Calculated properties

Task: estimate the PBE result for SnGeO4 in P-421m.
Answer: calculated band gap 1.06 eV

Q: What does PBEsol give for monoclinic MoO6W in P2_1, #4 (uniaxial [010] strain of +1.5%)?
A: The a is 3.891 angstrom, the length of lattice vector b is 7.703 angstrom, the cell length c is 7.390 angstrom, the ρ is 5.634 g/cm³ and the mean nearest-neighbour distance is 1.785 angstrom.

Q: What does LDA give for orthorhombic AlAs3BiGa3 in Amm2, #38 (remark: doubtful: it includes the strain energy of another functional's geometry)?
A: The enthalpy of formation is -0.21 eV per atom.

Q: What does PBE give for tetragonal BaTiO3 in P4mm (+0.5% uniaxial strain along [100])?
A: The electron effective mass is 0.66 m_e.
When BaTiO3 (P4mm) is measured, the electron mass is 6.5 m_e (n-type).

Q: What does PET-OMat-S (machine-learned potential) give for FeCoO2 in P4/mmm (+1.5% biaxial strain in the (001) plane) (remark: not the ground state)?
A: The E_strained − E_unstrained is 1.930 meV per atom and the average in-plane stress (σxx + σyy)/2 (tensile > 0) is 2.021 GPa.

Task: estimate the GW (G0W0 from PBE) result for tetragonal Al2GaN4Sc in P-42m, #111 (under 15 GPa pressure).
Answer: calculated band gap 4.37 eV

Task: estimate the r²SCAN result for monoclinic Hf2N2O in C2/c, #15.
Answer: calculated lowest direct bandgap 2.558 eV

Q: What does r²SCAN give for AgCu4Al5 in C2/m (+1.2% uniaxial strain along [010])?
A: The cell volume per atom is 14.5 Å3/atom.

Q: What does WC give for tetragonal Al3Cu2Ir in P4mm, #99 (under 1.5 GPa pressure)?
A: The electronic DOS in a window of about ±0.2 eV centered on the Fermi energy is 0.386 states/eV per atom.

Q: What does r²SCAN give for fcc elemental tantalum (remark: doubtful: the cell is unstable against strain in DFT)?
A: The stiffness matrix element C11 is 128.3 GPa, the stiffness matrix element C12 is 234.7 GPa and the stiffness matrix element C44 is 83.17 GPa.

Task: estimate the r²SCAN result for hexagonal ClLa5Pb3 in P6_3/mcm, #193.
Answer: cell volume per atom 31.9 Å3/atom

Task: estimate the PBE result for monoclinic AgAu3S2 in C2/m, #12.
Answer: cell volume per atom 23.2 Å3/atom